Simulation summary

r2SCAN meta-GGA predicts that SrAg2PtGe [I4mm] has an electron-phonon resistivity at 300 K of 24.1 μΩ·cm.

DFT (PBEsol) gives LaRu2AsP [I4mm] an electron-phonon resistivity at 300 K of 55.7 μΩ·cm.

DFT (PBEsol) predicts that Ba3Sr [P4/mmm] has an electron-phonon resistivity at 300 K of 40.7 μΩ·cm.

r2SCAN meta-GGA predicts that HfNiSi4 [R-3m] (on the lattice of TiNiSi4) has an electron-phonon resistivity at 300 K of 26.9 μΩ·cm.

DFT (PBEsol) predicts that W2AlC [P63/mmc] has an electron-phonon resistivity at 300 K of 30.4 μΩ·cm.

r2SCAN meta-GGA predicts that MgScZn2 [Fm-3m] has an electron-phonon resistivity at 300 K of 9.8 μΩ·cm.

r2SCAN meta-GGA predicts that Hf4N2AsSb [P-6m2] has an electron-phonon resistivity at 300 K of 43.5 μΩ·cm.

r2SCAN meta-GGA gives hexagonal hafnium diboride an electron-phonon resistivity at 300 K of 5.0 μΩ·cm. Experiment gives it a resistivity of 9 μΩ cm (hexagonal).